Computed values

Task: estimate the r²SCAN result for anosovite-type tantalum(V) nitride (remark: the highest polar mode's).
Answer: transverse optical phonon frequency at the Γ point 853 cm^-1

Q: What does HSE06+D3 give for aluminum arsenide?
A: The transverse optical phonon frequency at the Γ point is 376 cm^-1.
In experiments on it, the zone-centre TO phonon is 364 cm⁻¹ (zincblende).

Task: estimate the BEEF-vdW result for rock-salt rubidium iodide (Fm-3m, no. 225).
Answer: transverse optical phonon frequency at the Γ point 68.2 cm^-1
Measurements on it find a zone-centre TO phonon of 75 cm⁻¹ (infrared reflectivity oscillator fit).

Task: estimate the optB88-vdW result for rock-salt lithium chloride (Fm-3m, no. 225).
Answer: transverse optical phonon frequency at the Γ point 194 cm^-1
In experiments on it, the zone-centre TO phonon is 191 cm⁻¹ (infrared reflectivity oscillator fit).

Task: estimate the BLYP result for fluorite-type barium fluoride.
Answer: transverse optical phonon frequency at the Γ point 160 cm^-1
Measurements on it find a zone-centre TO phonon of 184 cm⁻¹ (fluorite, F1u mode, infrared).

Task: estimate the r2SCANh result for rock-salt sodium fluoride.
Answer: transverse optical phonon frequency at the Γ point 264 cm^-1
Measurements on it find a zone-centre TO phonon of 239 cm⁻¹ (table mostly at 300 K).

Q: What does r2SCANh give for wurtzite beryllium oxide (remark: the highest polar mode's)?
A: The transverse optical phonon frequency at the Γ point is 745 cm^-1.
Experimentally, it has a zone-centre TO phonon of 702 cm⁻¹ (infrared Lorentz oscillator parameter).

Task: estimate the r2SCAN+D3 result for β-lead(II) fluoride.
Answer: transverse optical phonon frequency at the Γ point 111 cm^-1
As measured, PbF2 (Fm-3m) has a zone-centre TO phonon of 102 cm⁻¹ (fluorite, 298 K).

Q: What does HSE give for sodium nitrite (Imm2, no. 44) (remark: the highest polar mode's)?
A: The transverse optical phonon frequency at the Γ point is 1428 cm^-1.

Task: estimate the LDA result for zircon-type yttrium orthovanadate (remark: the highest polar mode's).
Answer: transverse optical phonon frequency at the Γ point 839 cm^-1